HfO2 [Pca21], Sr on Hf's site next to Ta on Hf's site | HSE06 (remark: the host may rearrange around Sr_Hf–Ta_Hf(+1)) | magnetic moment (q = +1): 0 μB